| crystal | symmetry | theory | result |
|---|---|---|---|
| Ba₂GaSbAs | P2₁/m, #11 | r²SCAN+rVV10 | unscreened plasma energy of free electrons 2.29 eV; least unscreened plasma energy over polarisations 0.70 eV; lowest plasmon 10.98 eV; sunlight absorbed by an opaque piece 66 %; daylight through a 10 nm film 50 %; width of hyperbolic range 0.37 eV |
| CrRh₅Zn₂ | I4/mmm, #139 | DFT (r2SCAN) | unscreened plasma energy of free electrons 4.53 eV; least unscreened plasma energy over polarisations 4.01 eV; lowest plasmon 21.70 eV; plasmonic quality −ε1/ε2 at 633 nm 0.35; sunlight absorbed by an opaque piece 29 %; daylight through a 10 nm film 12 % |
| NaZn13-type BaCu₁₃ | - | DFT (r2SCAN) | unscreened plasma energy of free electrons 5.14 eV; lowest plasmon 7.63 eV; plasmonic quality −ε1/ε2 at 633 nm 0.68; sunlight absorbed by an opaque piece 28 %; daylight through a 10 nm film 33 %; mean interband ε2 from 800 to 2500 nm 36 |
| Y₈CO₄N₃ | R3̄m, #166 | DFT (r2SCAN) | unscreened plasma energy of free electrons 5.27 eV; least unscreened plasma energy over polarisations 5.09 eV; lowest plasmon 2.12 eV; width of clear window above plasmon 0.23 eV; plasmonic quality −ε1/ε2 at 633 nm 1.6; sunlight absorbed by an opaque piece 40 % |
| Ni₇Si₈ | P2/m, #10 | DFT (r2SCAN) | unscreened plasma energy of free electrons 4.32 eV; least unscreened plasma energy over polarisations 2.48 eV; lowest plasmon 20.71 eV; sunlight absorbed by an opaque piece 44 %; daylight through a 10 nm film 25 %; width of hyperbolic range 0.00 eV |
| Ca₂YCu₂Al₇ | R3̄m, #166 | DFT (r2SCAN) | unscreened plasma energy of free electrons 4.19 eV; least unscreened plasma energy over polarisations 3.34 eV; lowest plasmon 14.01 eV; plasmonic quality −ε1/ε2 at 633 nm 0.07; sunlight absorbed by an opaque piece 37 %; daylight through a 10 nm film 18 % |
| Mg₂TaRh₅B₂ | P4/mbm, #127 | DFT (r2SCAN) | unscreened plasma energy of free electrons 2.94 eV; least unscreened plasma energy over polarisations 2.73 eV; lowest plasmon 16.99 eV; sunlight absorbed by an opaque piece 48 %; daylight through a 10 nm film 26 %; width of hyperbolic range 0.00 eV |
| VMnNiPt | Pmmm, #47 | DFT (r2SCAN) | unscreened plasma energy of free electrons 3.86 eV; least unscreened plasma energy over polarisations 3.60 eV; lowest plasmon 11.59 eV; sunlight absorbed by an opaque piece 40 %; daylight through a 10 nm film 9 %; width of hyperbolic range 0.00 eV |
| Sr₂AgIn | P2₁/m, #11 | DFT (r2SCAN) | unscreened plasma energy of free electrons 2.74 eV; least unscreened plasma energy over polarisations 1.58 eV; lowest plasmon 9.31 eV; plasmonic quality −ε1/ε2 at 633 nm 0.58; sunlight absorbed by an opaque piece 39 %; daylight through a 10 nm film 46 % |
| VCu₂ | I4/mmm, #139 | DFT (r2SCAN) | unscreened plasma energy of free electrons 5.12 eV; lowest plasmon 13.01 eV; plasmonic quality −ε1/ε2 at 633 nm 0.06; sunlight absorbed by an opaque piece 39 %; daylight through a 10 nm film 23 %; mean interband ε2 from 800 to 2500 nm 32 |
| Pd2Au4Bi3 | C2/m | DFT (r2SCAN) | unscreened plasma energy of free electrons 5.51 eV; least unscreened plasma energy over polarisations 5.23 eV; lowest plasmon 10.04 eV; plasmonic quality −ε1/ε2 at 633 nm 0.09; sunlight absorbed by an opaque piece 33 %; daylight through a 10 nm film 19 % |
| Ba₂ZrIrO₆ | Fm3̄m, #225 | DFT (r2SCAN) | unscreened plasma energy of free electrons 1.97 eV; lowest plasmon 0.93 eV; width of clear window above plasmon 1.70 eV; sunlight absorbed by an opaque piece 81 %; daylight through a 10 nm film 92 %; mean interband ε2 from 800 to 2500 nm 0.16 |
| SrPdAu4In | I-4m2 | DFT (r2SCAN) | unscreened plasma energy of free electrons 4.20 eV; least unscreened plasma energy over polarisations 3.61 eV; plasmonic quality −ε1/ε2 at 633 nm 0.53; sunlight absorbed by an opaque piece 37 %; daylight through a 10 nm film 28 %; width of hyperbolic range 0.00 eV |
| HfTa₅Nb₄ | P4/mmm, #123 | DFT (r2SCAN) | unscreened plasma energy of free electrons 6.56 eV; least unscreened plasma energy over polarisations 4.45 eV; lowest plasmon 13.59 eV; plasmonic quality −ε1/ε2 at 633 nm 0.47; sunlight absorbed by an opaque piece 32 %; daylight through a 10 nm film 36 % |
| TiRhGa₅ | P4/mmm, #123 | DFT (r2SCAN) | unscreened plasma energy of free electrons 5.23 eV; least unscreened plasma energy over polarisations 4.13 eV; lowest plasmon 15.15 eV; sunlight absorbed by an opaque piece 44 %; daylight through a 10 nm film 21 %; width of hyperbolic range 0.00 eV |
| CaScAgSn | F4̄3m, #216 | DFT (r2SCAN) | unscreened plasma energy of free electrons 3.46 eV; lowest plasmon 11.75 eV; sunlight absorbed by an opaque piece 49 %; daylight through a 10 nm film 35 %; mean interband ε2 from 800 to 2500 nm 23 |
| BaLa | P4/nmm | DFT (r2SCAN) | unscreened plasma energy of free electrons 2.67 eV; least unscreened plasma energy over polarisations 2.13 eV; lowest plasmon 7.89 eV; plasmonic quality −ε1/ε2 at 633 nm 0.50; sunlight absorbed by an opaque piece 39 %; daylight through a 10 nm film 34 % |
| Sc₄Pd₅Zn | P4/mmm, #123 | DFT (r2SCAN) | unscreened plasma energy of free electrons 5.34 eV; least unscreened plasma energy over polarisations 4.34 eV; lowest plasmon 10.67 eV; plasmonic quality −ε1/ε2 at 633 nm 0.41; sunlight absorbed by an opaque piece 38 %; daylight through a 10 nm film 45 % |
| Th2AlH4 | I4/mcm | DFT (r2SCAN) | unscreened plasma energy of free electrons 3.37 eV; least unscreened plasma energy over polarisations 2.96 eV; lowest plasmon 15.68 eV; plasmonic quality −ε1/ε2 at 633 nm 0.21; sunlight absorbed by an opaque piece 43 %; daylight through a 10 nm film 25 % |
| HfVCo | Imma, #74 | DFT (r2SCAN) | unscreened plasma energy of free electrons 3.54 eV; least unscreened plasma energy over polarisations 3.27 eV; lowest plasmon 19.51 eV; plasmonic quality −ε1/ε2 at 633 nm 0.04; sunlight absorbed by an opaque piece 38 %; daylight through a 10 nm film 16 % |
| La₂CuZnAs₂O₂ | P4̄m2, #115 | DFT (r2SCAN) | unscreened plasma energy of free electrons 2.63 eV; least unscreened plasma energy over polarisations 1.11 eV; lowest plasmon 1.37 eV; width of clear window above plasmon 0.94 eV; sunlight absorbed by an opaque piece 67 %; daylight through a 10 nm film 74 % |
| Pa₂Pt₄BeSi₃ | P4̄m2, #115 | DFT (r2SCAN) | unscreened plasma energy of free electrons 2.71 eV; least unscreened plasma energy over polarisations 1.74 eV; lowest plasmon 18.66 eV; plasmonic quality −ε1/ε2 at 633 nm 0.00; sunlight absorbed by an opaque piece 46 %; daylight through a 10 nm film 25 % |
| V₂Ni₅Rh₂ | P1̄, #2 | DFT (r2SCAN) | unscreened plasma energy of free electrons 3.36 eV; least unscreened plasma energy over polarisations 2.61 eV; lowest plasmon 11.34 eV; plasmonic quality −ε1/ε2 at 633 nm 0.24; sunlight absorbed by an opaque piece 29 %; daylight through a 10 nm film 11 % |
| Sc₅SiSe₄ | I4/m, #87 | DFT (r2SCAN) | unscreened plasma energy of free electrons 4.08 eV; least unscreened plasma energy over polarisations 3.70 eV; lowest plasmon 18.15 eV; sunlight absorbed by an opaque piece 56 %; daylight through a 10 nm film 48 %; width of hyperbolic range 0.00 eV |
| MgHf₃Zr₄N₈ | R3̄m, #166 | DFT (r2SCAN) | unscreened plasma energy of free electrons 6.04 eV; least unscreened plasma energy over polarisations 5.56 eV; lowest plasmon 2.86 eV; width of clear window above plasmon 0.10 eV; plasmonic quality −ε1/ε2 at 633 nm 3.8; sunlight absorbed by an opaque piece 23 % |
| Sr₄Pd₃Ge | Pmm2, #25 | DFT (r2SCAN) | unscreened plasma energy of free electrons 2.72 eV; least unscreened plasma energy over polarisations 1.46 eV; lowest plasmon 6.86 eV; sunlight absorbed by an opaque piece 51 %; daylight through a 10 nm film 38 %; width of hyperbolic range 0.00 eV |
| CaPdGa₅ | P4/mmm, #123 | DFT (r2SCAN) | unscreened plasma energy of free electrons 5.95 eV; least unscreened plasma energy over polarisations 5.31 eV; lowest plasmon 13.68 eV; plasmonic quality −ε1/ε2 at 633 nm 0.52; sunlight absorbed by an opaque piece 29 %; daylight through a 10 nm film 17 % |
| MgAgZn | Imma, #74 | DFT (r2SCAN) | unscreened plasma energy of free electrons 6.55 eV; least unscreened plasma energy over polarisations 5.97 eV; lowest plasmon 9.55 eV; plasmonic quality −ε1/ε2 at 633 nm 1.1; sunlight absorbed by an opaque piece 25 %; daylight through a 10 nm film 23 % |
| CaLaPd₅Sn₂ | P4/mmm, #123 | DFT (r2SCAN) | unscreened plasma energy of free electrons 4.41 eV; least unscreened plasma energy over polarisations 3.63 eV; lowest plasmon 11.82 eV; sunlight absorbed by an opaque piece 42 %; daylight through a 10 nm film 23 %; width of hyperbolic range 0.00 eV |
| FeNi₄ | Immm, #71 | DFT (r2SCAN) | unscreened plasma energy of free electrons 6.56 eV; least unscreened plasma energy over polarisations 6.13 eV; lowest plasmon 11.62 eV; plasmonic quality −ε1/ε2 at 633 nm 0.37; sunlight absorbed by an opaque piece 30 %; daylight through a 10 nm film 17 % |
| Zr₄AlC₂P | P6̄m2, #187 | DFT (r2SCAN) | unscreened plasma energy of free electrons 3.64 eV; least unscreened plasma energy over polarisations 1.41 eV; lowest plasmon 18.50 eV; sunlight absorbed by an opaque piece 51 %; daylight through a 10 nm film 28 %; width of hyperbolic range 0.00 eV |
| La₃Sc₂Se₇ | C2/m, #12 | r²SCAN+rVV10 | unscreened plasma energy of free electrons 1.77 eV; least unscreened plasma energy over polarisations 0.67 eV; lowest plasmon 16.02 eV; interband onset 0.69 eV; sunlight absorbed by an opaque piece 75 %; daylight through a 10 nm film 77 % |